First-principles data

MN15 run on triclinic C12H14Cl4N4O2Pt (P-1, triclinic), external pressure of 3 GPa finished: calculated band gap = 4.7 eV
HSE06 run on InGaAl4N2As4 (C2/m) finished: calculated band gap = 0.0 eV
optB86b-vdW run on orthorhombic AlMo (Pmma, orthorhombic) finished: calculated band gap = 0.0 eV
LDA run on monoclinic BiSnTe3 (P21/m, monoclinic) finished: calculated band gap = 0.0 eV